Q: What does HSE06 hybrid DFT give for interstitial O near the a-HfO2/a-In3GaZn2O8 interface (interface 1, depth 2.8 Å into a-HfO2, CN(Hf) = 3 and CN(O) = 1 for charge +2, CN(Hf) = 3 for charge -2) (remark: one site in one model; a metastable level; the glass itself may hold the carrier; includes a wider rearrangement of the stack; the defect moves or rebonds away from this site; this method missed its lab check)?
A: The total mass-weighted displacement, -1/-2 is 5.7 amu^½ Å.

Task: estimate the r2SCAN meta-GGA result for Re on Ge's site in diamond-cubic Ge (space group Fd-3m) (net spin 1 μB at charge 0 and 0 μB at charge -1) (remark: one charge would lose its carrier to a band).
Answer: offset ΔQ of the potential energy curve minima for charge states 0 and -1 0.92 amu^½ Å and largest single-atom relaxation between charge states 0 and -1 0.03 Å

Q: What does HSE06 hybrid DFT give for interstitial H near the interface of SiO2 on Si0.5Ge0.5(001) strained to Si (5.6 Å into the amorphous SiO2 from interface 1, bonded to 1 O at charge +1, bonded to 1 Si at charge -1) (remark: one site in one model; its depth differs with its charge; this method missed its lab check; includes rebonding)?
A: The total mass-weighted displacement, +1/-1 is 8.0 amu^½ Å.

Task: estimate the DD-r²SCAN result for an interstitial C atom in α-quartz silicon(IV) oxide (space group P3_221) (total magnetization (μB): 0 for q = +2, 1 for q = +1) (remark: the same atoms are lower as another defect; one charge is never the lowest (negative U)).
Answer: offset ΔQ of the potential energy curve minima for charge states +2 and +1 9.28 amu^½ Å and largest single-atom relaxation between charge states +2 and +1 1.17 Å